- Fe3Pt2Ni5 in C2/m: PET-OMat-S (machine-learned potential) lowest optical-branch frequency at the BZ center (negative for an imaginary mode) 74.74 cm⁻¹
- β-V2N: optB88-vdW near-Fermi-level density of states (DOS, window half-width ≈ 0.2 eV) 0.553 states/eV per atom
- ZrWTe8 in P422: optB86b-vdW (remark: doubtful: it includes the strain energy of another functional's geometry) E_f -0.3 eV atom⁻¹
- Cu3Ti-type SnCu3: DFT (PBEsol) longest Sn–X distance (X = first-shell neighbor) 2.752 Å